Simulation summary

crystal  space group  case  theory  result  experiment
LiCuBeSnS4  I-4, No. 82  V_S  the study of a defect in DD-RSH-CAM (with r2SCAN's lattice and size correction)  DD-RSH-CAM donor transition level below the conduction band minimum 2.41 eV; defect acceptor ionization energy EA − EV from DD-RSH-CAM 2.95 eV; DD-RSH-CAM depth of the deepest anion vacancy defect level, measured from the nearer of the VBM and CBM 0.87 eV  -
CuZn7Ge8O23F  Pm, No. 6  nonmagnetic calculation  r2SCANh  formation energy -1.65 eV atom⁻¹  -
Cr11FeSi24  C222, No. 21  -  r²SCAN  maximum local magnetic moment 1.60 Bohr magnetons; magnetisation μ0M 0.00 T; energetic preference for ferromagnetism over the lowest-lying alternative ordering -13 meV per magnetic atom  -
cubic lead(II) titanate  -  -  r²SCAN  rigidity modulus 103 GPa; Young's modulus of elasticity 263 GPa  PbTiO3 (P4mm): Young's modulus 81 GPa (298 K)